DFT results

SnSi₄C₃Ge₂ (space group P3m1), P = 5 GPa; DFT-PBEsol; ΔV/V0 -3.906 %
Mo₂SeTe₃ (space group P3m1), P = 1 GPa; rev-vdW-DF2; ΔV/V0 -2.368 %
cadmium tin zinc oxide CdSn₂ZnO₄ (space group P4mm), P = 1.5 GPa; PBE+D3(BJ); ΔV/V0 -4.348 %
Bi₂Lu₂AsCl (space group P3m1), P = 3 GPa; r²SCAN+D3(BJ); ΔV/V0 -6.960 %